{"compound": "Ca₅SnTe₆", "space_group": "C2/m, monoclinic", "method": "r2SCAN+rVV10", "highest phonon frequency [cm-1]": 221, "highest longitudinal phonon frequency at gamma [cm-1]": 221, "mean phonon frequency [cm-1]": 117, "Debye temperature of the mean phonon frequency [K]": 225, "widest phonon gap [cm-1]": 30, "zero point energy [meV/atom]": 21.8}